Simulation summary

We ran DFT (r2SCAN) on La5Ge6 [Cmmm] and found that its ΔHf is -0.88 eV/atom. When Ni2LaP2 [I4/mmm] is calculated with DFT (r2SCAN), the ΔHf is -1.05 eV/atom. When scheelite-type LaAsO4 is calculated with DFT (r2SCAN), the ΔHf is -2.60 eV/atom. In experiments on LaAsO4 (P21/c), the formation enthalpy is -1556.9 kJ/mol (298 K). We ran r²SCAN+rVV10 on Ni4La3P4 [Immm] and found that its ΔHf is -1.19 eV/atom. We ran r²SCAN+rVV10 on Ga4CoSm [Cmcm] and found that its ΔHf is -0.51 eV/atom. We ran DFT (r2SCAN) on Ga2Co3Fe [P4/mmm] and found that its ΔHf is -0.20 eV/atom. We ran DFT (r2SCAN) on HgCa2 [Pnma] and found that its ΔHf is -0.46 eV/atom. In the lab, it shows a formation enthalpy of -120 kJ/mol (298 K, Knudsen effusion mass spectrometry). When InAg2La [Fm-3m] is calculated with DFT (r2SCAN), the ΔHf is -0.40 eV/atom.